MgRhScSn (space group F-43m) was studied in DFT (r2SCAN), where its shear elastic modulus equals 37 GPa and its E equals 100 GPa.

InNaSe2 (space group R-3m) was studied in r2SCAN+rVV10, where its shear elastic modulus equals 29 GPa and its E equals 71 GPa.